{"formula": "GaSi₃C₃N", "sg": "Pm, No. 6", "xc": "r2SCAN", "one-dimensional r.m.s. amplitude of vibration of gallium atoms at 298 K [angstrom]": 0.054, "one-dimensional r.m.s. amplitude of vibration of silicon atoms at 298 K [angstrom]": 0.050, "one-dimensional r.m.s. amplitude of vibration of carbon atoms at 298 K [angstrom]": 0.055, "one-dimensional r.m.s. amplitude of vibration of nitrogen atoms at 298 K [angstrom]": 0.056}
{"formula": "Mn₄GeSe₈", "sg": "F-43m, No. 216", "xc": "r2SCAN", "one-dimensional r.m.s. amplitude of vibration of manganese atoms at 298 K [angstrom]": 0.113, "one-dimensional r.m.s. amplitude of vibration of germanium atoms at 298 K [angstrom]": 0.102, "one-dimensional r.m.s. amplitude of vibration of selenium atoms at 298 K [angstrom]": 0.118}